## a-InGaZnO4, O atom (bonded to 1 In, 1 Ga and 1 Zn; 3.19 Å from the defect) at interstitial H (charge +1; as a hydroxyl; nearest metals Ga at 2.5 Å, Ga at 2.6 Å, In at 2.6 Å, Ga at 2.9 Å and Zn at 3.1 Å)
DFT (r2SCAN) results
remark: not checked against measurements; a learned potential made the glass; without the cell's charged background, about 0.2 eV higher per unit of positive charge; with the core hole its sign may differ
O 1s binding energy shift in the initial-state approximation, relative to the O mean in the pristine film: -0.46 eV
defect-induced initial-state shift in the O 1s binding energy of the same atom: 0.11 eV